First-principles data

Compound  Symmetry  System  Method  Remark  Formation energy [eV]
LaAuS2  Pmma  neutral S interstitial, 32-atom cell, from the pure elements  r²SCAN+D4  doubtful: it includes the strain energy of another functional's geometry  0.4
Cd$_2$SSe  No. 160  neutral Vac$_{\mathrm{Cd}}$ center (site 2 of 8), 48-atom supercell, elemental reference states  SevenNet-l3i5 (machine-learned potential)  -  3.2